Q: What does DFT (r2SCAN) give for an O atom (bonded to 1 In and 3 Zn; 3.36 Å from the defect) at an O vacancy (charge 0; the missing O was bonded to 2 In, 1 Ga and 1 Zn; nearest metals Zn at 1.8 Å, Ga at 1.9 Å, In at 2.6 Å, In at 2.6 Å and Ga at 3.3 Å) in amorphous InGaZnO4 with a low mass density of 4.75 g cm⁻³ (remark: not checked against measurements; a learned potential made the glass; with the core hole its sign may differ)?
A: The initial-state contribution to the O 1s binding energy shift from the average over O atoms in the defect-free film is -0.13 eV and the initial-state ΔBE(O 1s) vs. the same atom without the defect is 0.10 eV.